Calculated properties

a single O adatom on Pd(111) by PBEsol -> d_TS(ad–Pd), shortest, lowest-barrier hop 1.91 angstrom, perpendicular height at the transition state for the most favourable hop, referenced to the clean surface's highest atom 1.29 angstrom, q_Bader at the saddle point of the easiest hop -0.67 e, Hirshfeld spin moment (absolute value) of the diffusing adatom at the top of the lowest hopping barrier 0.00 μ_B
Mo adatom on a pseudomorphic monolayer of Pd on Mo(110) by r2SCAN+rVV10 (remark: functionals disagree on its spin; the added element's arrangement is assumed) -> shortest distance to an Pd atom at the most stable adsorption site 2.59 angstrom, height h at the preferred adsorption site, above the top atom of the clean surface 1.87 angstrom, Bader charge at the lowest-energy site 0.53 e, absolute Hirshfeld spin moment of the adatom at its most stable site 3.72 μ_B